Computed values

Ti2V4CN5 (P3m1, No. 156) / HSE06 / enthalpy of formation: -1.16 eV atom⁻¹
Ti3TaNb2W3Al3 (Imm2), -1% biaxial strain in the (001) plane / r2SCAN / a: 4.481 angstrom / unit-cell edge length b: 13.44 angstrom / unit-cell parameter c: 6.497 angstrom / crystallographic density Dx: 9.703 g/cm^3 / mean NN distance: 2.763 angstrom / shortest center-to-vertex distance in the Ta coordination polyhedron: 2.764 angstrom
HfRu2TiO8 (Cmm2, No. 35) / PET-OMAD-S (machine-learned potential) / bulk modulus: 239 GPa
Al2TeSeAt2 (P-1) / HSE06+D3(BJ) / average volume per atom: 32.8 Å³ per atom
Cu3Ag (I4/mmm, No. 139), constrained to the Cu3In lattice / HSE06 / mean density of states in a window of roughly ±0.2 eV centred on EF: 0.243 states/eV per atom / mean carrier speed at the Fermi energy: 13.58 10⁵ m/s
Ba2YO4 (I4/mmm) / LDA / mean density of states in a window of roughly ±0.2 eV centred on EF: 1.106 states/eV per atom
In4PBiSb2 (R3m, No. 160) / LDA / enthalpy of formation: -0.06 eV atom⁻¹
Sr2LaTaO6 (R-3, No. 148) / PBEsol / lowest zone-center optical phonon frequency (negative if imaginary): 77.79 cm^-1 / mean high-frequency relative permittivity: 4.477 / directionally averaged long-wavelength refractive index: 2.116 / refractive index difference ne − no: -0.025